Mn3Co4Ga (space group #166) | r2SCAN meta-GGA | surface energy for the energetically favored orientation and termination: 1.68 J/m2 | work function Φ for the most stable facet and termination: 4.68 eV